Simulation summary

Formula & Case & Functional & Δz of Ga from the topmost clean-surface atoms (positive outward) [Å] & off-centre displacement of the gallium atom [Å] & Shortest d(Ga–Si) [Å] & Shortest d(Ga–Ti) [Å] & AIM atomic charge q_Ga [e] & Largest atomic displacement in the host lattice [Å] \\
\hline
single Ga-for-Ti substitution 0.4 Å under the mixed Si–Ti termination of TiSi(210) & lattice constants b < c < a & rev-vdW-DF2 & -0.33 & 0.18 & 2.53 & 3.04 & 0.16 & 0.11 \\